Computed values

WGdRa$_2$O$_6$ [P6$_3$/mmc, No. 194] / HSE06 / volume: 16.3 Å³/atom
Tl2EuF8 [I4/mmm] / r²SCAN+rVV10 (remark: the magnetic order is undecided) / largest atomic moment: 6.20 μB / magnetisation: 0.45 T / size of the spin polarisation at Fermi level: 82 % / lead of parallel spins over the best other order: 0.0 meV per magnetic atom
Gd$_2$Na$_3$Rb$_3$Br$_{12}$ [P1, No. 1] / r²SCAN+rVV10 / density: 4.04 g/cm³ / energy above competing phases: 20 meV/atom / cohesive energy: 3.61 eV/atom
RhCuF$_6$ [P312, No. 149] / r²SCAN / energy of formation: -1.76 eV/atom
KScS$_2$O$_8$ [P$\bar{3}$, No. 147] / an optimally tuned hybrid (PBE-based) / calculated excess of the least direct gap over the band gap, by the optimally tuned hybrid: 0.06 eV / tuned share of exact exchange at short range: 40.8 % / spread of the Wannier function that it's tuned on: 3.06 Å²
AcOI [Pnma, No. 62] / GGA-PBE / net moment: 0.00 μB/atom
GeSbI2 [P-3m1] / r²SCAN+rVV10 / density: 5.32 g/cm³ / energy above competing phases: 31 meV/atom / cohesive energy: 2.66 eV/atom
Cd(OH)2 [P-3m1], start: HSE06 / G0W0@HSE06 / least direct gap by G0W0 from HSE06: 5.16 eV / excess of the least direct gap over the band gap by G0W0 from HSE06: 0.44 eV
BePO$_3$F [P2$_1$, No. 4] / r²SCAN+rVV10 / energy above competing phases: 18 meV/atom
ZnMnTi2O6 [R3] / r²SCAN+U / density: 4.88 g/cm³ / energy above competing phases: 9 meV/atom
Ba3Al5 [R-3m] / r²SCAN / energy of formation: -0.28 eV/atom
SnLa$_3$Na$_3$Ge$_2$ [P$\bar{6}$2m, No. 189] / r²SCAN / shear modulus: 30 GPa / Young's modulus: 73 GPa